First-principles data

According to r2SCAN, OsAl2 (#139) (-1.6% biaxial strain in the (001) plane) has an E(ε) − E(0) of 9.132 meV per atom and a mean in-plane stress σ∥ (positive = tensile) of -6.759 GPa.
According to SevenNet-l3i5 (machine-learned potential), Mg7La (#123) has an elastic modulus C44 of 20.31 GPa.